Q: What does HSE06 on r2SCAN+rVV10 geometries give for ZrO₂, tetragonal, S.G. P42/nmc, cation sites 3.12% Mg and 3.12% W (σ = 0, single SQS configuration, Zr₃₀MgWO₆₄) (remark: the same calculation in r2SCAN+rVV10 missed its lab check)?
A: The energy relative to the polar Pca21 phase is 16.2 meV per formula unit.

Task: estimate the rev-vdW-DF2 result for interstitial Cl beneath the Si-terminated (101̄1) surface of hexagonal MoSi₂ (Cl coverage of 1.4 atoms/nm², most favorable site at most 2.15 Å beneath the surface) (remark: metastable, as a structure with a displaced host atom lies over 1 eV lower).
Answer: vibrational frequency of Cl in the fixed host (lowest of three modes) 250 cm⁻¹, vibrational frequency of Cl in the fixed host (middle of three modes) 316 cm⁻¹ and vibrational frequency of Cl in the fixed host (highest of three modes) 396 cm⁻¹

Task: estimate the PBE0-D3(BJ) on r2SCAN+rVV10 geometries result for the reaction Se-Se + H2O → Se-OH + H-Se of one molecule with one Se-Se bond in non-crystalline As₂Se₃ (one bond chosen as typical (2.36 Å), attacked Se coordinated by 1 Se and 1 As, leaving Se by 1 Se and 1 As, angle to the bond 108°) (remark: barely checked against measurements; a learned potential made the glass; probably about 0.2 eV too low, to judge by coupled cluster on molecules; the highest of 2 saddles).
Answer: transition-state energy (relative to the free gas and the empty glass) 2.44 eV and activation barrier (from the molecule's lowest state beside the bond) 2.79 eV

Q: What does r2SCAN ΔSCF give for the (Ga_Al–V_O) defect complex in alpha-Al₂O₃ (R3̄c) (charge -2, atom: Ga with 4 O at 2.13 to 2.73 Å and 3 Al at 2.33 to 2.65 Å, part of the defect) (remark: such values missed their lab check, which had only other elements)?
A: The core-level Ga 2p binding-energy shift (relative to Ga on Al's site at charge 0) is -2.87 eV, the initial-state part of the Ga 2p shift (relative to Ga on Al's site at charge 0) is -2.00 eV and the final-state (screening) part of the Ga 2p shift (relative to Ga on Al's site at charge 0) is -0.87 eV.

Task: estimate the r2SCAN molecular dynamics result for the recoil ejection of AlBr from the surface of Br/Al(110) at a coverage of 4.4 atoms/nm² (recoil of 2.917 eV along the outward normal given to the entire AlBr group with the ligands it shares with neighbours, 7 Al–Al and 1 Br–Al surface bonds, Al 2.40 Å beneath the top atom, cell area 0.90 nm², 0 K, one trajectory).
Answer: rise of the AlBr (at 23.44 fs) 0.52 Å, rise of the AlBr (at 50.71 fs) 1.05 Å, rise of the AlBr (at 77.98 fs) 1.50 Å, rise of the AlBr (at 116.94 fs) 2.05 Å, rise of the AlBr (at 159.8 fs) 2.54 Å and rise of the AlBr (at 210.44 fs) 3.01 Å

Task: estimate the ωB97M-V/SMD//B3LYP-D4 result for the Si–Si bond-breaking reaction in H2O solution between HF and an edge SiH₂-Si unit of the H-saturated Si10 cage representing a silicon (100) facet (3 extra explicit H2O, [etchant] = 1 M, associative pathway) (remark: this method missed its lab check; the change with temperature is unreliable; rough, as its top isn't a saddle).
Answer: Gibbs energy barrier at 80 °C (largest rise from the reactants or any minimum reached first) 103.8 kJ/mol and log10 of the Eyring rate per bond in s⁻¹ (80 °C, 1 mol/L of etchant) -2.5

Task: estimate the r2SCAN+rVV10 result for tetragonal (P42/nmc) Hf0.5Zr0.5O2 with Ca on 3.12% of the cation sites and W on 3.12% of the cation sites (stress-free, one quasi-random Hf15Zr15CaWO64 cell) (remark: not checked against measurements).
Answer: mean optical permittivity 4.93

Q: What does r²SCAN give for AlAs (F-43m) with Si replacing 3.12% of the As atoms (6.8×10²⁰ cm⁻³) (periodically doped with neutral impurities, r2SCAN cell parameters from before doping, excluding SOC) (remark: not checked against measurements)?
A: The shift on doping of the lowest level into which the valence band edge splits is -0.405 eV, the spectral weight of the lowest level into which the valence band edge splits is 14 %, the shift on doping of the second-lowest level into which the valence band edge splits is 0.160 eV and the spectral weight of the second-lowest level into which the valence band edge splits is 85 %.

Task: estimate the r2SCAN+rVV10 result for wurtzite ZnO containing 8.33 at.% calcium relative to total cations ((0001) epitaxial film, biaxial strain of -2%, alloy modelled by one Zn₄₄Ca₄O₄₈ SQS, spatially uniform P reversal passing through hexagonal BN-like layers) (remark: this method missed its lab check; real films switch at far lower fields).
Answer: intrinsic coercive field from the path's steepest slope (forward) 37.4 MV/cm and intrinsic coercive field from the path's steepest slope (backward) 37.4 MV/cm

Task: estimate the RPBE//rev-vdW-DF2 result for the reaction Al(Me-amd)(C2H5)2* → Al(Me-amd)(C2H5)* + C2H5* on Al/Cu-terminated η2-CuAl(001) (axes b < c < a) (Me-amd: N,N'-dimethylacetamidinate) (remark: no saddle was found on the path).
Answer: energy of the proposed path's top above the adsorbed reactant 0.22 eV and energy of the proposed path's top relative to the gas-phase reactant 0.28 eV

Q: What does r²SCAN give for ZnSe (F-43m) with In replacing 1.56% of the Zn atoms (3.4×10²⁰ cm⁻³) (periodically doped with neutral impurities, r2SCAN cell parameters from before doping, excluding SOC) (remark: not checked against measurements; one dopant per cell can't show mixed charge states)?
A: The number of free electrons per dopant is 1.

Q: What does HISS give for missing oxygen atom in amorphous In-Sn oxide with an In-to-Sn atomic ratio of 5:1 (site-averaged value) (remark: a learned potential made the glass; not checked against measurements)?
A: The lowest single-hop barrier (charge +2, the vacancy moves) is 0.76 eV.

Q: What does r2SCAN+rVV10 give for the etch step ClF(g) → Cl (on the site's own Si) + F (on a further Si and a further Si), with the surface's Si-Si parted (the first reaction of ClF near the Si-Si dimer bond of (*Si)2(*SiF)SiF) on Si(100)-(2×1), with one F on each dimer atom (1.18 nm² cell) (remark: its k-points omit Γ, so the gap may be too wide)?
A: The highest occupied level of the slab (before the step, relative to vacuum) is -6.77 eV and the lowest unoccupied level of the slab (before the step, relative to vacuum) is -5.34 eV.

Task: estimate the rev-vdW-DF2 result for Rh(EtCp)(cod) adsorbed on Rh(100) (cod: 1,5-cyclooctadiene) (remark: this method missed its lab check; an adsorbed state has a lower form, perhaps behind a barrier).
Answer: adsorption energy (negative if bound) -1.96 eV and formation energy (against Rh(s), CH4(g) and H2(g)) 13.04 eV

Task: estimate the r2SCAN on PBEsol geometries result for randomly placed Ti atoms on W sites in WC (P-6m2) (11.8 per 100 lattice sites, or 24% of the W sites).
Answer: rough share of the projected density of states at the Fermi level (on W) 59 %, rough share of the projected density of states at the Fermi level (on C) 13 % and rough share of the projected density of states at the Fermi level (on Ti) 28 %

Task: estimate the PBE0-D3(BJ)/SMD//B3LYP-D4 with 12 explicit outer waters result for the aqueous half-reaction [Cu(C6H12NO4)(H2O)2]⁺ + e⁻ ⇌ [Cu(C6H12NO4)(H2O)] + H2O (ligand, in any protonation state: bicinate) (remark: the method's mean absolute error on like measurements is 0.19 V).
Answer: standard reduction potential vs SHE -0.26 V

Q: What does rev-vdW-DF2 give for the band of the antisymmetric C-H stretch of CH3 bonded to N (the higher in wavenumber of 2 such; one mode per cell) at the reacting site after the step SiMe3(NMe2) → SiMe3* + NMe2* on ruthenium(0001) carrying a quarter monolayer of oxygen in hcp hollows, (2×2) (supercell cross-section 1.0 nm²) (remark: the product may have lower forms)?
A: The mean length of the stretching bonds is 1.100 Å.

Q: What does RPBE//r2SCAN+rVV10 give for the etch step (*N)2(*NH)Si(CF3) + HF(g) + H2O(g) → (*N)2SiF(CF3) + *NH2 + H2O(g) (HF breaking the Si-N back bond (to *NH), with H2O as the proton's relay) on (0001) surface of β-Si₃N₄ terminated by NH₂ (6.0 nm⁻²) and NH (6.0 nm⁻²) (supercell cross-section 1.50 nm²) (remark: not checked against measurements; a proton is already shared or passed in the adsorbed state)?
A: The co-adsorption energy of both molecules before reaction (negative if bound) is -0.73 eV.

Q: What does r2SCAN-D4/SMD//B3LYP-D4 give for the Si(SiH₃)F₂-SiH₃ + HO₂⁻ reaction in water (Si–Si bond oxidation, silicon cluster model) (stepwise oxidative pathway, 1 M etchant, 2 added explicit waters) (remark: this method missed its lab check; the change with temperature is unreliable)?
A: The log10 of the Eyring rate per bond in s⁻¹ (80 °C, 1 mol/L of etchant) is 8.1.

Task: estimate the CCSD(T)//PBE0-D3(BJ) result for the gas-phase reaction RuI3 → RuI2 + I (remark: not checked against measurements; spin-orbit coupling is treated only roughly; the program warned about an electronic state).
Answer: bond dissociation enthalpy at 298 K 163.7 kJ/mol

Q: What does rev-vdW-DF2 give for the transition state for diffusion of O into the Ni/Si-terminated NiSi(010) surface (axes b < a < c, 1.7 O atoms/nm², between its most stable site on the surface and that up to 2.15 Å deep) (remark: a whole plane shifted sideways, so it may depend on the slab's size)?
A: The height of O above the clean surface's top atoms is -1.86 Å, the distance from O to the nearest Si is 1.71 Å, the distance from O to the nearest Ni is 1.95 Å and the Bader charge of O is -1.56 e.

Task: estimate the HSE06 on r2SCAN geometries result for a Zn atom (bonded to 5 O; 3.68 Å from the defect) at an O vacancy holding one H (charge +1; as H on metal; the missing O was bonded to 1 Ga and 2 Zn; nearest metals Zn at 1.8 Å, Ga at 1.8 Å, Ga at 2.8 Å, Zn at 2.9 Å and Zn at 3.4 Å) in amorphous In-Ga-Zn-O (In:Ga:Zn = 1:3:6) (remark: such values missed their lab check; a learned potential made the glass).
Answer: quadrupole coupling C_Q of ⁶⁷Zn 18.1 MHz

Q: What does RPBE//rev-vdW-DF2 give for H loss from Si₂H₆* to form SiH₃SiH₂* and H* on the Si-terminated (112) facet of tetragonal-phase WSi₂ already carrying 9.6 Si adatoms per nm² (cell cross-section 1.24 nm^2) (remark: the surface itself rearranges; the reactant is unbound in this method, so this means little)?
A: The activation barrier from the adsorbed reactant is 0.21 eV.

Task: estimate the r2SCAN+rVV10 result for O3 adsorbed on GaAs(100)-(2×2), ending in As dimers with one H each (coverage 0.78 per nm², intact) (remark: at best metastable, as a reacted form is lower in r2SCAN+rVV10; a bond of the surface opens).
Answer: deformation energy of the surface 2.90 eV, deformation energy of the adsorbate 1.35 eV, interaction energy of the deformed adsorbate and surface -6.68 eV, nonlocal dispersion term of the adsorption energy -0.15 eV, zero-point energy change on adsorption 0.03 eV and highest harmonic wavenumber of the adsorbate 893 cm-1

Q: What does PBEsol on HSE06 geometries give for the (Al_Si–S_O) defect complex in α-quartz SiO₂ (charge 0, spin 1/2, about C1 symmetry, nucleus: O with 2 Si at 1.62 Å, 3.11 Å from the atom with the most spin)?
A: The isotropic ¹⁷O hyperfine coupling a is -10.7 MHz, the axial ¹⁷O hyperfine coupling b (A∥ = a + 2b) is -4.20 MHz, the quadrupole coupling eQVzz/h of ¹⁷O is -5.04 MHz and the net spin on the atom (in its Voronoi cell) is 0.030 electrons.

Task: estimate the HSE result for Ta on Zn's site in MgZnO2 (Pmc21) (an ordered alloy, with the pure elements as reservoirs) (remark: a lower state may be missing; a hybrid suits this metal reservoir poorly; not checked against measurements).
Answer: formation energy with Fermi level in mid gap -3.09 eV, most stable charge with Fermi level in mid gap 3 e, formation energy with Fermi level at valence band top (charge +3) -8.89 eV and formation energy with Fermi level at valence band top (charge +2) -5.78 eV

Q: What does r2SCAN on r2SCAN+rVV10 geometries give for a surface N atom (bonded to 3 Al, and to Zn of the adsorbate; level with the adsorbate-free surface's top heavy atom) beside the adsorbed product of the step ZnEt2 → ZnEt* + Et* on bare AlN(10-10) (coverage 1.08 per nm²) (remark: the product may have lower forms)?
A: The Bader charge of N (ground state) is -2.15 e and the Bader charge of N (with the core hole, counting its charge) is -1.65 e.

Q: What does r²SCAN give for a Zn atom (bonded to 4 O; 3.40 Å from the defect) at interstitial H (charge -1; as a hydroxyl; nearest metals Zn at 2.2 Å, Zn at 2.4 Å, Zn at 2.4 Å, Zn at 2.4 Å and Zn at 2.7 Å) in non-crystalline Ga-Zn oxide of metal composition Ga:Zn = 1:2 (remark: not checked against measurements; a learned potential made the glass; metals trap two of the electrons, and in HSE06 such forms are almost never as stable as charge +1; includes a lasting rearrangement of the glass; without the cell's charged background, about 0.2 eV higher per unit of positive charge; with the core hole its sign may differ)?
A: The initial-state Zn 1s binding-energy shift (relative to its element's mean in the defect-free film) is -0.51 eV and the initial-state Zn 1s binding-energy shift (relative to the same atom without the defect) is -0.42 eV.

Q: What does HSE give for Se at the site of a nitrogen dangling bond with three Ga neighbours, near the interface of Si₃N₄ grown on the polar faces of Al₀.₂₅Ga₀.₇₅N (in the Al₀.₂₅Ga₀.₇₅N, 1.0 Å away from interface 2 with Si₃N₄, nitrogen face (0001̄)) (remark: one site in one model)?
A: The net spin moment (charge state +1) is 1 μB, the length of the Se atom's shortest bond, to Ga (charge state +1) is 2.320 Å, the intrinsic atomic orbital (IAO) charge of the Se atom (charge state +1) is 0.03 e and the largest Hirshfeld spin of one atom, on N (charge state +1) is 0.55 μB.

Task: estimate the HISS result for an O vacancy near the interface of orthorhombic HfO2(100) on amorphous Al2O3 (4.6 Å into the orthorhombic HfO2 from interface 2, at a site bonded to 3 Hf) (remark: one site in one model; a metastable level in HSE06; the same calculation in HSE06 missed its lab check).
Answer: transition level above valence band of orthorhombic HfO2 (0/-1) 6.26 eV and transition level above valence band of orthorhombic HfO2 (-1/-2) 5.90 eV

Task: estimate the r2SCAN with a full core hole result for an O atom (neighbours Ga at 1.86 Å (which has 4 O), In at 2.09 Å (5 O), In at 2.22 Å (5 O); 2.57 Å from the defect) at an O vacancy (charge 0; the missing O was bonded to 3 In and 1 Ga; nearest metals Ga at 1.6 Å, In at 2.0 Å, In at 2.3 Å, In at 2.7 Å and Ga at 3.4 Å) in amorphous In-Ga oxide (In:Ga = 3:1) (1 eV broadening, energy scale calibrated to ZnO's measured peak) (remark: such values missed their lab check; a learned potential made the glass; it may ionize in a larger cell).
Answer: onset of the O K-edge absorption (where the cross-section reaches 0.25 Mb) 531.37 eV, centroid of the O K-edge absorption (over 528 to 548 eV) 537.96 eV, peak energy of the O K-edge absorption (1st of 3 peaks) 534.1 eV, peak energy of the O K-edge absorption (2nd of 3 peaks) 536.5 eV and peak energy of the O K-edge absorption (3rd of 3 peaks) 540.5 eV

Task: estimate the r2SCAN+rVV10 result for the etch step Br2(g) → 2 Br (each on 1 Ga) (Br2 breaking its Br-Br bond) on bare GaSb(110) slab (supercell cross-section 1.58 nm²) (remark: not checked against measurements; no saddle was found).
Answer: activation barrier (from the start of the path) 0.00 eV